Computed values

Within r2SCAN ΔSCF, a metal with a share of the trapped electrons at interstitial H (charge -1; with two electrons trapped on metals) in amorphous gallium-zinc oxide (1:2 Ga:Zn) (remark: not checked against measurements; a learned potential made the glass; some sites may ionize in a larger cell; most sites include a lasting rearrangement of the glass; most sites are probably less stable than at charge +1) is found to have a 1σ of the Zn 2p CLS (N = 38 sites with Zn as that atom) of 0.31 eV.
Sc:Hf0.5Zr0.5O2 in the antipolar Pbca phase, 12.5 cation% Sc, with compensating V_O on 3.12% of O sites (on a (111) polar-phase template at +2% epitaxial strain, in its own energetically favored orientation, one Hf14Zr14Sc4O62 quasirandom configuration) was studied in DFT-r2SCAN (remark: not checked against measurements; the polar phase is strongly distorted), where its energy referenced to the polar Pca21 film equals -4.3 meV per formula unit.
Within PBEsol + Kubo-Greenwood, F randomly substituted for Ru in RuSi (space group Pm-3m) (12% of Ru sites, equivalent to 6.1 per 100 total lattice sites, no thermal vibrations, isotropic average) (remark: many defects may have changed form on relaxing) is found to have a residual (zero-temperature) resistivity of 85.4 μΩ·cm and a ρ_res/c (c = defect concentration) of 14 μΩ cm per % of sites.
A gain peak (mostly the O-H stretch of hydrogen-bonded OH bonded to Si) in the infrared difference spectrum (after less before, reacting groups only, field normal to the surface, 20 cm-1 line width) of the step Mo(CO)6 → Mo(CO)5* + CO on hydroxylated (101) face of α-cristobalite SiO2 with 4.9 OH nm⁻² present as single silanols (in-plane cell area of 1.6 nm²) was studied in r2SCAN+rVV10 (remark: such values missed their lab check in r2SCAN+rVV10; the product may have lower forms), where its harmonic normal-mode frequency equals 3715 1/cm.
Within RPBE-D3(0) on r2SCAN+rVV10 geometries, one N atom on a free-standing graphene sheet bearing a Stone–Wales defect (in its deepest site) (remark: bonds of the sheet break open; new bonds form within the sheet) is found to have a total spin moment M_s of 1 μB.
In diffusion along the (10-12)[1-210] symmetric tilt grain boundary in hcp Ru was studied in DFT-PBEsol (remark: the same calculation in r2SCAN missed its lab check), where its diffusion activation energy along [1-210], including any defect formation equals 3.87 eV, its diffusion activation energy along [10-1-1], including any defect formation equals 4.52 eV, its activation energy difference relative to bulk diffusion, along the easiest direction equals -1.17 eV and its Q_gb,min − Q_bulk + E_seg equals -1.88 eV.
A surface Al atom (bonded to 6 O; 0.7 Å below the adsorbate-free surface's top heavy atom) beside reacted SF4 (split into F3S (on O) and F (on Al)) on clean α-Al2O3(0001) surface (adsorbate coverage of 0.73 per nm²) was studied in PBEsol ΔSCF on r2SCAN+rVV10 geometries (remark: its lab check passed, but had no case like this; other products may be lower), where its Al 2p3/2 binding energy shift relative to the substrate peak equals -0.14 eV.
Fe on Ga's site next to interstitial Li in wurtzite GaN (space group P63mc) (charge 0, spin 2, about Cs symmetry, nucleus: Li with 3 N at 1.89 to 1.98 Å, 1 Fe at 2.33 Å and 5 Ga at 2.34 to 2.45 Å, part of the defect, 2.33 Å from the atom with the most spin) was studied in DD-PBE0 on HSE06 geometries, where its ⁷Li isotropic hyperfine coupling constant equals -0.54 MHz, its axial component b of the ⁷Li hyperfine tensor (A∥ = A_iso + 2b) equals 2.02 MHz, its nuclear quadrupole coupling constant of lithium-7 equals -0.28 MHz and its N↑ − N↓ in the atom's Voronoi cell equals 0.000 electrons.
the aqueous cleavage of the Si-O bond of SiH2(GeH3)-OH (a cluster model of SiGe) by HF (3 further explicit waters, etchant at 1 mol/L, associative path) was studied in ωB97M-V/C-PCM//B3LYP-D4 (remark: this method missed its lab check), where its relative Gibbs energy of the pre-reactive complex (25 °C, separated reactants as zero) equals 24.8 kJ/mol, its Gibbs free energy of the first intermediate (adduct) relative to the separated reactants at 25 °C equals 67.3 kJ/mol, its G_rel of intermediate 2 (adduct, 25 °C, reference: reactants at infinite separation) equals 9.3 kJ/mol and its G(product complex) − G(separated reactants) at 25 °C equals 10.4 kJ/mol.
an unsupported 6-cation-layer Hf0.5Zr0.5O2 (001) slab cleaved from the monoclinic P21/c phase (Hf and Zr in alternate planes, 2×1 cell, bare, doped with 2 N for O and 1 O vacancy per 53 Å² cell, dopants in the second cation layer at the face with the lower vacuum level before doping) was studied in one-shot HSE06 on r2SCAN+rVV10 orbitals and geometries (remark: not checked against measurements; the k-mesh can miss a band edge), where its surface ionization energy, face with the higher undoped-film vacuum level equals 8.08 eV, its ionization energy of the face with the lower pre-doping vacuum level equals 7.75 eV, its electron affinity on the side that had the higher vacuum level in the undoped film equals 3.48 eV, its electron affinity at the face with the lower vacuum level before doping equals 3.15 eV and its calculated band gap (counting any surface states) equals 4.60 eV.
Within r2SCAN molecular dynamics, one impact of a neutral 25 eV Br atom on reconstructed adsorbate-free β-Si3N4(0001) (incidence along the surface normal, lateral distance 1.78 Å to the N atom 0.8 Å below the top and 0.46 Å to the Si atom 1.9 Å below the top, slab temperature 0 K, at peak projectile force) (remark: one trajectory, not a mean) is found to have a force felt by the impacting particle of 34.0 eV/Å, a distance r from the incident particle to the nearest Si atom of 1.69 angstrom, a projectile depth d below the host's uppermost atom (d < 0 above it) of 0.39 angstrom and a projectile KE of 10.54 eV.
Within PBE0-D3(BJ)//ωB97X-D3(BJ), the gas-phase ion-pair dissociation e⁻ + YCl2(NiPr2) → YCl(NiPr2)⁺ (rearranged) + Cl⁻ + e⁻ (remark: not checked against measurements) is found to have an E_th (thermochemical, 0 K) of 7.16 eV.
A surface W atom (bonded to 10 W, and to N of the adsorbate; 0.1 Å above the adsorbate-free surface's top heavy atom; one of 4 alike) beside the adsorbed product of the step Ta(NMe2)5 → Ta(NMe2)4* + NMe2* on bare (110)-oriented tungsten surface (adsorbate coverage of 0.88 per nm²) was studied in r2SCAN+rVV10 (remark: the product may have lower forms), where its shortest W–W bond equals 2.73 angstrom, its largest bonded W–W distance equals 3.24 angstrom and its substrate–adsorbate bond distance d(W–N) equals 2.31 angstrom.
Within rev-vdW-DF2 on r2SCAN+rVV10 geometries, the reaction Ge-O + HCl → Ge-Cl + H-O of one molecule with one Ge-O bond in amorphous phase of GeO2 (lowest value found among bonds of this type) (remark: barely checked against measurements; a learned potential made the glass; probably about 0.2 eV too low, to judge by coupled cluster on molecules; a higher saddle may lie on the way) is found to have an E_TS (vs. free gas + empty glass) of 0.00 eV.
Within DFT-r2SCAN, F(i) migration in Ti2AlC (space group P63/mmc) (remark: not checked against measurements) is found to have an activation barrier for 3D migration neglecting zero-point vibrational energy of 5.22 eV and an E_m (3D diffusion, with ZPE) of 5.24 eV.
Within r2SCAN+rVV10, a neutral S atom on Si's site in 2×1-reconstructed, hydrogen-passivated silicon (001) surface under −3.0% epitaxial strain (in-plane supercell area of 2.22 nm²) (remark: a carrier lies partly on the slab's underside; includes a rearrangement of the surface; the dopant has lost some of that site's bonds) is found to have a change in the cell's outward dipole (with S in the third atomic layer (between the dimer rows), from the slab with S in the ninth atomic layer) of 0.14 e Å and a change in the cell's outward dipole (with S in the fourth atomic layer (between the dimer rows), from the slab with S in the ninth atomic layer) of 0.16 e Å.